Computed values

## clean anatase TiO2(101) surface, ordered monolayer of the thiol C11H25NS (R-SH → RS* + H*, R = 11-aminoundecyl, H* on a surface anion), coverage 5.17 molecules nm⁻², 2 per surface cell
BEEF-vdW on rev-vdW-DF2 geometries results
remark: not checked against measurements; protons moved, so the layer isn't quite the equation's product
ΔE_rxn per molecule (vs uncoated surface + gas, negative if favourable): -1.02 eV

## bare Ta(110), ordered monolayer of the carboxylic acid C8H8O2 (R-COOH → RCOO* + ½ H2, R = benzyl), 4.35 molecules per nm², 2 per cell
optB88-vdW on rev-vdW-DF2 geometries results
remark: not checked against measurements; a carboxylate has bent over, and binds through its carbon too
ΔE_rxn per molecule (vs uncoated surface + gas, negative if favourable): -3.79 eV

## uncoated GaN(10-10) substrate, ordered monolayer of the alcohol C4H10O (R-OH → RO* + H*, R = butyl, H* on a surface anion), coverage 2.43 molecules nm⁻², 2 per surface cell
BEEF-vdW on rev-vdW-DF2 geometries results
remark: not checked against measurements
ΔE_rxn per molecule (vs uncoated surface + gas, negative if favourable): -2.40 eV